Crystal  Symmetry  System  Functional  Remark  Top optical phonon [cm⁻¹]
AuPdZr2  Fm-3m, no. 225  -  PET-OMat-S (machine-learned potential)  without LO-TO splitting  162
HfSiCSn  R3m, no. 160  fixed GeSiCSn cell  r2SCAN meta-GGA  without LO-TO splitting  734
Na2MoO2Se2  C2/c  on the lattice of Na2MoO2S2  HISS  doubtful: it relaxed to a cell whose proportions differ from the given one's by over 8%; without LO-TO splitting  964
InCu2Mg3  P4/mmm, no. 123  -  GGA-PBEsol  without LO-TO splitting  268
Ca2AsPS6  R3, no. 146  -  r2SCAN+D3(BJ)  without LO-TO splitting  573
Pd3WTi2Ge3  Amm2, no. 38  -  PET-OMAD-S (machine-learned potential)  without LO-TO splitting  275
ordered MgGa1.5Al0.5O4  R3m, no. 160  -  PET-OMAD-S (machine-learned potential)  without LO-TO splitting  708
ordered Cd0.8Mg0.2Se0.2Te0.8  R3m, no. 160  -  r2SCAN meta-GGA  without LO-TO splitting  268
AgNCO  Cmcm, no. 63  ε_biax = +1.6% in the (010) plane, all other strains zero  r2SCAN+D3(BJ)  without LO-TO splitting  2173
Sn5PbSe6  C2/m, no. 12  shear strain of +2.4% between the [001] and [010] directions  GGA-PBEsol  without LO-TO splitting  145
HfTiWPd  P4mm  -  SevenNet-0 (machine-learned potential)  without LO-TO splitting  216
WO3  P-421m  -  HISS  without LO-TO splitting  1117